PBE predicts that the (100) surface of Pt3Ni4 (space group C2/m) (16.0 Å film) has a mean nearest-neighbour distance of 2.529 Å, a z_max − z_min of the slab's atomic positions of 15.27 Å and a smallest interatomic separation of 2.465 Å.
r2SCAN predicts that a sheet of Sb2Te3 (space group R-3m, rhombohedral) (2-layer-thick film) has a calculated energy band gap of 0.50 eV. Measurements on bulk Sb2Te3 (R-3m) find a band gap of 0.3 eV (300 K).
LAK gives H substituting for O (5-fold site) in RbNa2BO3 (space group Pmmn) (16.7% H) (remark: doubtful) a M_tot per cell of 0.108 Bohr magnetons and a maximum atom-resolved spin moment of 0.004 Bohr magnetons.
PBEsol predicts that Cs2NaLiH4O4 (space group Cm, monoclinic) has a formation energy from the elements of -1.36 eV per atom.